Mn2CuAl intermetallic [P4/mmm] / DFT (r2SCAN) / magnetic moment per atom 0.00 μB per atom
Ir2SiO7 [P2] / r²SCAN+rVV10 / magnetic moment per atom 0.00 μB per atom
Hf2CO2 [Pmn2_1] / r²SCAN+rVV10 / magnetic moment per atom 0.00 μB per atom
calcium manganese iron oxide (CaMn4Fe3O12) [Im-3] / DFT (r2SCAN) / magnetic moment per atom 0.00 μB per atom
TiCo2Be intermetallic [P4/mmm] / DFT (r2SCAN) / magnetic moment per atom 0.00 μB per atom
Nb5Ru4B [P2/m] / DFT (r2SCAN) / magnetic moment per atom 0.00 μB per atom
Cs2Fe2VO5(PO4) [C2/m] / r²SCAN+U / magnetic moment per atom 0.00 μB per atom
Fe6H [P-4m2] / DFT (r2SCAN) / magnetic moment per atom 2.22 μB per atom